Within hybrid DFT (HSE06), a Fe_i center in beta-Si3N4 (charge -2, spin 1, about Cs symmetry, nucleus: N with 3 Si at 1.75 to 1.79 Å, 2.45 Å from the atom with the most spin) is found to have an isotropic part of the nitrogen-14 hyperfine tensor of 2.05 MHz, a dipolar hyperfine coupling T of ¹⁴N (A∥ = A_iso + 2T) of 0.58 MHz, a ¹⁴N nuclear quadrupole coupling constant of -1.66 MHz, an EFG asymmetry parameter η of 0.06, a net spin within the atom's Voronoi cell of 0.006 electrons and a PAW-sphere s spin population of the atom of 0.001 electrons. Within HSE06 on r2SCAN geometries, an O atom (bonded to 1 In, 1 Ga and 1 Zn; 2.76 Å from the defect) at an O vacancy holding two H (charge 0; as two H on metals; the missing O was bonded to 1 In, 1 Ga and 2 Zn; nearest metals Ga at 1.9 Å, Zn at 2.2 Å, In at 2.4 Å, Zn at 2.5 Å and Ga at 3.5 Å) in a-InGaZnO4 (cooling rate 3 K/ps) (remark: such values missed their lab check; a learned potential made the glass) is found to have a ¹⁷O C_Q of 5.54 MHz. a regular Hf-O bond near the interface of amorphous HfO2 on amorphous In2O3 (2.0 Å into the amorphous HfO2 from interface 1, total charge 0, reaction: Hf-O + H2 → Hf-H + H-O) was studied in r2SCAN+rVV10 (remark: one path at one site in one model; an end point may not be fully relaxed; the path dips below its end; the products have a lower arrangement; not checked against measurements), where its final-state energy, EFS, with the bare neutral site and H2 in the gas phase as the energy zero equals 1.30 eV. CH2OH adsorbed on Br-precovered Mo(110) with 6.2 Br atoms per nm² (slab area 1.12 × 10⁻¹⁴ cm² per cell) was studied in optB88-vdW//rev-vdW-DF2 (remark: the same calculation in rev-vdW-DF2 missed its lab check on clean surfaces), where its ΔEf (vs. CH4(g), H2O(g), H2(g)) equals 0.95 eV and its change in adsorption energy relative to the clean surface (positive = weaker binding) equals 0.47 eV. Within HSE06-D3(BJ)//r2SCAN+rVV10, the etch step (*O)SiF3 + HF(g) → *OH + SiF4(g) (HF breaking the last Si-O back bond, with a neighbouring group of the surface as the proton's relay; once the site has reacted with 2 HF) on amorphous SiO2 with 1.4 free OH per nm² (at the Si that starts bonded to F at 1.56, F at 1.57, F at 1.58 and O at 1.59 Å, whose 1.59 Å bond breaks, 1.45 nm² cell) (remark: r2SCAN+rVV10 missed its lab check on barriers; a lower path may exist; one patch of a glass that a learned potential made; one site of one small amorphous model; the surface is metastable, as it has a lower form) is found to have an energy barrier from the adsorbed reactants to the transition state of 2.02 eV, a transition state energy ETS referenced to the free reactants of 1.60 eV and a reverse barrier height measured from the adsorbed product state of 1.81 eV. The removal of one surface atom as WCl4(g) on Cl adsorbed on clean W(110), coverage 4.7 nm⁻² (periodic surface cell, 0.85 nm² in area) was studied in r2SCAN+rVV10 (remark: not checked against measurements; an upper bound), where its ΔE_removal at the most favorable site found, with any ligands drawn from the surface equals 10.48 eV. Within RPBE//rev-vdW-DF2, the reaction Ru(C6H6)(chd)(g) + 5 CH3CH2OH(g) → Ru(s) + 5 CH3CHO(g) + 6 C2H4(g) (chd: 1,3-cyclohexadiene) (remark: this method missed its lab check, putting depositions too far uphill) is found to have a ΔE_elec of reaction of 3.09 eV, a ΔG_rxn (200 °C, each gas at 1 bar) of -1.94 eV, a ΔG_rxn (300 °C, each gas at 1 bar) of -2.83 eV and a ΔG_rxn (400 °C, each gas at 1 bar) of -3.72 eV. the gas-phase dissociative ionization e⁻ + S(NH2)2 → H2NS + NH2⁺ + 2 e⁻ was studied in r2SCAN-D4//ωB97X-D3(BJ) (remark: not checked against measurements), where its reaction threshold energy from thermochemistry at 0 K equals 13.41 eV. An ordered monolayer of the phosphonic acid C11H25O3P (R-PO(OH)2 → RPO3H* + H*, R = undecyl, H* on a surface anion) on bare monoclinic ZrO2(-111) was studied in BEEF-vdW on rev-vdW-DF2 geometries (remark: not checked against measurements; a small difference, which magnifies errors; at one density or more, a proton has passed between the heads, so the equation gives their average form; at one density or more, protons moved, so the layer isn't quite the equation's product), where its energy change per molecule added on taking the packing density from 2.25 to 4.51 per nm² (negative if energy is released) equals -1.4 eV. Within LAK on r2SCAN geometries, an O atom (bonded to 2 In and 2 Zn; 3.14 Å from the defect) at an O vacancy holding one H (charge -1; as H on metal; the missing O was bonded to 1 In and 3 Zn; nearest metals Zn at 1.9 Å, Zn at 2.0 Å, Zn at 2.1 Å, In at 2.1 Å and Zn at 3.0 Å) in amorphous In-Zn-O with In:Zn = 1:3 (remark: such values missed their lab check; a learned potential made the glass; it may ionize in a larger cell; metals trap two of the electrons, and in HSE06 such forms are almost never as stable as charge +1; the sign means little, as η is near 1) is found to have a ¹⁷O C_Q of -3.45 MHz. Within HSE06 ΔSCF on r2SCAN geometries, a Ga atom (with a share of the trapped electrons; neighbours O at 1.89, 1.98 and 2.05 Å; nearest metal Ga at 2.48 Å; 1.66 Å from the defect) at an O vacancy holding one H (charge -1; as H on metal; the missing O was bonded to 3 Ga; nearest metals Ga at 1.5 Å, Ga at 1.7 Å, Ga at 2.1 Å, Ga at 3.2 Å and Ga at 3.4 Å) in amorphous Ga-Zn-O with Ga:Zn = 5:1 (remark: not checked against measurements; a learned potential made the glass; metals trap two of the electrons, and in HSE06 such forms are almost never as stable as charge +1; without the cell's charged background, about 0.2 eV higher per unit of positive charge) is found to have a Ga 2p XPS binding energy shift vs. the mean over Ga atoms in the defect-free film of -0.72 eV. Within PBEsol ΔSCF on r2SCAN+rVV10 geometries, a C atom (in C2H4O2; bonded to 3 H and C) of reacted acetic acid (inserted into a surface Ge-Si bond) on dimer-reconstructed Si0.5Ge0.5(100) bearing OH on Si and H on Ge in all dimers, in an alternating left-right pattern along the row (surface concentration Γ = 0.82 nm⁻²) (remark: one random arrangement of the alloy; other products may be lower) is found to have a binding energy Eb of the carbon 1s level with respect to the vacuum level of the surface without adsorbates (calibrated to one measured line) of 289.38 eV. Al on Ti's site in rhombohedral BaTiO3 (space group R3m) was studied in r2SCAN with HSE06 band edges (remark: this method missed its lab check), where its most positive thermodynamically stable charge state equals 1 e and its minimum stable charge q_min equals -1 e. Within optB88-vdW//rev-vdW-DF2, H scission step BH2OC(CF3)(CHC(CF3)(O))* → BHOC(CF3)(CHC(CF3)(O))* + H* on the (211) facet of Ir (remark: not checked against measurements; a bond is so stretched that an adsorbate may be little more than its pieces) is found to have a reaction energy E_rxn, non-interacting separate adsorbates of -0.71 eV. Within PBEsol on HSE06 geometries, the (V_Si + H_i) complex in 4H-SiC (4H polytype, charge 0, spin 3/2, on the hexagonal site of Si, about C3v symmetry, nucleus: H with 1 C at 1.11 Å, part of the defect, 2.54 Å from the atom with the most spin) (remark: a state with opposed spins is lower; not HSE06's ground state) is found to have an isotropic hyperfine constant a of the ¹H nucleus of 6.48 MHz, a ¹H dipolar hyperfine coupling T (A∥ = a_iso + 2T) of 2.43 MHz and a net spin within the atom's Voronoi cell of 0.092 electrons. an N dangling bond (back-bonded to two Ga and one Al) near the Al2O3/Al0.25Ga0.75N(0001) interface (1.1 Å into the Al0.25Ga0.75N from interface 2, the N face, (000-1), of Al0.25Ga0.75N against Al2O3, total charge 0, reaction: N• + H2 → N-H + H) was studied in HISS (remark: one path at one site in one model; the start was held apart, and is no minimum; a doubtful saddle; no saddle lies above both ends; not checked against measurements), where its forward energy barrier equals 0.00 eV.